Calculated properties

[the study of adsorption in HSE06 (starting from r2SCAN's structures)] La₂SbN (0 0 1) surface [P4/nmm]: E_ads of CO (HSE06) = -0.18 eV
[the study of adsorption in HSE06 (starting from r2SCAN+rVV10's structures)] CsUF6 [R-3], (11-20) surface: E_ads of CO (HSE06) = -0.08 eV
[the study of adsorption in HSE06 (starting from r2SCAN+rVV10's structures)] AgZn2InTe4 [I-4], (100) surface, slab: large: E_ads of CO (HSE06) = -0.08 eV
[the study of adsorption in HSE06 (starting from r2SCAN's structures)] Ba₂Ag₂Te₃ (1 0 -1) surface [C2/m]: E_ads of CO (HSE06) = -0.15 eV
[the study of adsorption in HSE06 (starting from r2SCAN+rVV10's structures)] Cu(SCN)₂ (copper(II) thiocyanate) [P-1], (0 0 1) surface plane: E_ads of CO (HSE06) = -0.01 eV
[the study of adsorption in HSE06 (starting from r2SCAN's structures)] Ag₂CdSiTe₄ (0 0 1) surface [I-42m]: E_ads of CO (HSE06) = -0.08 eV
[the study of adsorption in HSE06 (starting from r2SCAN+rVV10's structures)] Ba₈As₅Cl (1 0 0) surface [I-4]: E_ads of CO (HSE06) = -0.54 eV
[the study of adsorption in HSE06 (starting from r2SCAN's structures)] Ti3Nb2MoB4 [P2/m], (012) surface: E_ads of CO (HSE06) = -2.92 eV